compound; space group; case; lab value; theory; result
Al3BS6(20-1) surface; Pc, monoclinic; -; -; r2SCAN; surface energy 0.5 J/m2
OsAsS; Pbca; -; OsAsS (arsenopyrite type, P21/c): density 10.07 g/cm³ (298 K, X-ray density); r²SCAN+rVV10; "density 10.24 g/cm³; energy above competing phases 29 meV/atom; cohesive energy 5.34 eV/atom"
Na2N2O3; P-1, triclinic; gap: HSE06, wavelength: 589, thickness: 500; -; r²SCAN+rVV10 with independent particles and HSE06's gap, at long wavelengths; "long-wave refractive index by independent particles 1.68; long-wave birefringence by independent particles 0.523"
YTe2S; Cmcm, orthorhombic; -; -; r²SCAN+rVV10; formation energy -1.3 eV/atom
Ti5Si2P2; Cmce, orthorhombic; -; -; PBEsol; "shear modulus 74 GPa; Young's modulus 193 GPa"
TaNb4C5(001) surface; I4/m, tetragonal; -; -; r2SCAN; work function 3.6 eV
Ti3B4C; R-3m, rhombohedral; -; -; r2SCAN; volume 9 Å³/atom
Ba3Mg2Cd4As6; I4/mmm, tetragonal; carriers: both; -; HSE06; "electron mass in HSE06, in the lightest direction 0.21 mₑ; electron mass in HSE06, in the heaviest direction 17.14 mₑ; assured density-of-states mass of the electrons in HSE06 0.48 mₑ; complexity factor of the electrons in HSE06 2; assured complexity factor of the electrons in HSE06 2; least vertical distance from the electrons' band to the next, near its edge, in HSE06 0.12 eV"
NbPtGe; Pnma, orthorhombic; -; -; r²SCAN with the coupling to phonons; Sommerfeld coefficient γ in r2SCAN 8.37 mJ/(mol K²)
Sc2HfAu6; I4/mmm, tetragonal; -; -; PBEsol; "density 14.98 g/cm³; energy above competing phases 5 meV/atom; states at Fermi level 0.33 per eV per atom"
CaMg5Ta2O2N6; P4bm, tetragonal; -; -; r2SCAN; "density 6.24 g/cm³; energy above competing phases 135 meV/atom; cohesive energy 5.44 eV/atom"
WCo6Ga; Fm-3m; -; -; r2SCAN; "density 10.93 g/cm³; energy above competing phases 182 meV/atom; cohesive energy 4.76 eV/atom; states at Fermi level 0.52 per eV per atom"